Simulation summary

formula  symmetry  functional  static dielectric constant
Ni3(BO3)2  Pnnm  PBE0  7.4